DFT results

With r²SCAN+rVV10, we obtain for a C atom (in C3H6O; bonded to 3 H and C; 0.3 Å above the adsorbate-free surface's top heavy atom) of reacted acetone (inserted into a surface Si-O bond) on dried amorphous SiO2, with strained, exposed Si and 1.4 free OH per nm² (coverage 0.69 per nm²) (remark: one small patch, and a learned potential made the glass; the surface is metastable, as it has a lower form; other products may be lower) a C–H bond length of 1.09 Å and a carbon–carbon bond length of 1.51 Å.